When Li<sub>2</sub>GeWO<sub>6</sub> (space group P4/m, no. 83) is calculated with hybrid DFT (HSE06), the computed E<sub>g</sub> (direct) is 3.608 eV. When BaSrW2O8 (space group I-4) is calculated with hybrid DFT (HSE06), the computed E<sub>g</sub> (direct) is 5.931 eV.